First-principles data

| Crystal | Symmetry | Theory | HSE06 SHC [ħ/e S/cm] | HSE06 spin Hall conductivity with spin polarization parallel to the spin current [ħ/e S/cm] |
|---|---|---|---|---|
| tetragonal Ga2 O1 Sc2 Y2 | I4/mmm | HSE06, intrinsic part, bands filled at 300 K | -49 | 20 |